fcc Cu Σ9 (114)[1-10] symmetrical tilt grain boundary containing Ti, number of solute atoms per unit GB area = 0.92 nm⁻²
functional: GGA-PBEsol
remark: the same calculation in r2SCAN missed its lab check; a lower structure may exist
solute segregation energy from its most stable site in bulk Cu to the most favourable segregation site (negative for exothermic segregation): -0.41 eV